First-principles data

crystal & symmetry & case & theory & remark & A_iso(²⁹Si) [MHz] & anisotropic part b of the silicon-29 hyperfine interaction (where A∥ = a + 2b) [MHz] \\
\hline
diamond cubic Si & Fd-3m & Cu on Si's site, charge 0, spin 1/2, about Cs symmetry, nucleus: Si with 4 Si at 2.34 to 2.36 Å, 2.34 Å from the atom with the most spin, mean of 2 alike & DD-PBE0 on HSE06 geometries & not the lowest state that a search found; not HSE06's ground state; may be spin-contaminated; sensitive to the k-mesh; the isotropic part lacks core polarization & -8.28 & -4.22 \\